First-principles data

Calculations on AcRhH6 in R-3m, #166 (-3% biaxial strain in the (0001) plane) with r2SCAN+D3(BJ)-ATM+SOC yield an energy relative to the unstrained structure of 8.717 meV/atom and a mean biaxial stress (tension positive) of -4.809 GPa.